Simulation summary

formula	symmetry	theory	K0 [GPa]
Ga4As3N	P-43m	GGA-PBEsol	84